Formula, Space group, Method, Site moments (Ag) [μB]
monoclinic Ag1 Ca2 Cs3 F9, "C2/m, No. 12", r2SCAN, 0.59